Simulation summary

BaIn6Al2 (P4/mmm) by hybrid DFT (HSE06) → bulk modulus B0 39 GPa
tetragonal rutile VO2, Se substitutional on O, 25% Se doping by DFT-LDA → DOS within ~0.4 eV of EF 0.588 states/eV per atom, DOS spin polarization near EF 67.49 %, net spin magnetic moment per cell 2 μB, highest spin moment of any atom 1.297 μB
ScHfN2 (R-3m), neutral missing Hf atom, 28-atom supercell, elemental reference states by DFT-LDA (remark: doubtful: it includes the strain energy of another functional's geometry) → energy of formation 4.8 eV
RePtFe2 (C2/m) by MS-PBEl (remark: not the ground state) → DOS within ~0.4 eV of EF 0.908 states/eV per atom, DOS spin polarization near EF -6.54 %, highest spin moment of any atom 1.773 μB